{"compound": "paramelaconite (Cu4O3)", "method": "HISS", "net magnetization [μB per atom]": 0.29}
{"compound": "ZnNi5", "space_group": "P-62m, no. 189", "method": "DFT (PBEsol)", "net magnetization [μB per atom]": 0.32}
{"compound": "TaMnIrNi", "space_group": "Pmmm, no. 47", "method": "hybrid DFT (HSE06)", "net magnetization [μB per atom]": 0.71}
{"compound": "VAu3", "space_group": "Pm-3m, no. 221", "system": "at the lattice parameters of VRh3", "method": "hybrid DFT (HSE06)", "net magnetization [μB per atom]": 0.96}
{"compound": "Ni2SiO4", "space_group": "Fd-3m", "system": "at 5 GPa", "method": "mBJ", "net magnetization [μB per atom]": 0.57}
{"compound": "B20 MnSi", "space_group": "P213", "system": "+1.5% uniaxial strain along [001]", "method": "DFT (LDA)", "net magnetization [μB per atom]": 0.38, "measured": "unstrained MnSi (P213): saturation moment per atom = 0.2 μB (below Curie temperature)"}
{"compound": "CrPt9Ag2", "space_group": "P4/mmm", "system": "spins ferromagnetic", "method": "hybrid DFT (HSE06)", "net magnetization [μB per atom]": 0.27}
{"compound": "Ti3GeO", "space_group": "Pm-3m, no. 221", "method": "optB88-vdW", "remark": "doubtful", "net magnetization [μB per atom]": 0.33}